First-principles data

Task: estimate the r2SCAN meta-GGA result for ordered In$_{0.5}$Al$_{0.5}$P$_{0.25}$Sb$_{0.75}$ (P3m1, #156) (remark: without LO-TO splitting).
Answer: highest Γ-point phonon frequency 411 cm⁻¹

Q: What does r2SCAN+D3(BJ) give for In$_{2}$Mg$_{2}$S$_{3}$Te$_{2}$ (P$\bar{3}$m1, #164)?
A: The harmonic mean of the directional hole effective masses is 0.299 m_e.

Task: estimate the DFT (PBEsol) result for In$_{2}$SbAsS$_{6}$ (Pmn2$_{1}$, #31).
Answer: CBM effective mass 0.41 m_e

Q: What does HSE06 hybrid DFT give for Pd3InC (Pm-3m)?
A: The formation enthalpy is -0.1 eV atom⁻¹.